## amorphous InGaZnO4 (a-InGaZnO4), Zn atom (bonded to 4 O; 3.91 Å from the defect) at an O vacancy holding one H (charge +1; as H on metal; the missing O was bonded to 1 In and 3 Ga; nearest metals Ga at 2.0 Å, Ga at 2.3 Å, Ga at 2.4 Å, In at 2.5 Å and Ga at 3.7 Å)
HSE06 on r2SCAN geometries results
remark: such values missed their lab check; a learned potential made the glass
⁶⁷Zn quadrupolar coupling constant C_Q: 46.5 MHz